Simulation summary

- LiTl2GaF6 (space group P-3m1): PBEsol C11 45.69 GPa, C12 24.33 GPa, C13 7.13 GPa, C33 73.88 GPa, C44 -0.89 GPa
- Na2ZnSnS4 (space group I-42m): LDA C11 51.81 GPa, C12 49.86 GPa, C13 37.32 GPa, C33 80.64 GPa, C44 -0.28 GPa
- Zr3Mn2Zn (space group P4/mmm): SevenNet-l3i5 (machine-learned potential) C11 177.2 GPa, C12 103.2 GPa, C13 102.4 GPa, C33 146.3 GPa, C44 -3.78 GPa
- Na3NbSe4 (space group I-43m): PET-OMAD-S (machine-learned potential) C11 38.64 GPa, C12 10.73 GPa, C44 -1.71 GPa
- Ba2PtCu (space group R3m): PET-MAD-S 1.6 (machine-learned potential) C11 53.66 GPa, C12 24.61 GPa, C13 4.23 GPa, C33 21.00 GPa, C44 -0.64 GPa
- PtAgCu5Al (space group R3m): PET-OMat-S (machine-learned potential) C11 225.3 GPa, C12 111.4 GPa, C13 87.44 GPa, C33 241.7 GPa, C44 23.20 GPa
- Mn4Co3Ni (space group P4/mmm): MEAM (force field) C11 148.2 GPa, C12 197.4 GPa, C13 164.7 GPa, C33 194.9 GPa, C44 91.17 GPa
- LaIrZn (space group P-6m2): PET-OMat-S (machine-learned potential) C11 125.3 GPa, C12 136.1 GPa, C13 57.10 GPa, C33 101.0 GPa, C44 22.66 GPa